DFT results

According to DFT-r2SCAN, α-PbO2-type SnO2 (remark: doubtful: it includes the strain energy of another functional's geometry) has a relative energy vs. the Pa-3 polymorph of -80.61 meV/atom.
At the DFT-PBEsol level, trigonal Bi2Pt (P31m, #157) (remark: doubtful: it includes the strain energy of another functional's geometry) shows a relative energy vs. the Pa-3 polymorph of 12.37 meV/atom.
At the PET-MAD-S 1.6+D3(BJ) (machine-learned potential) level, rutile MgF2 shows a relative energy vs. the Pa-3 polymorph of -49.67 meV/atom.
According to DFT-PBE, HAlO2 (Pa-3) (started as P213) has a relative energy vs. the Pa-3 polymorph of 0.00 meV/atom.